NaGeSb (P63mc) (+1% biaxial strain in the (0001) plane) was studied in HSEsol+SOC, where its volume equals 28 Å³/atom.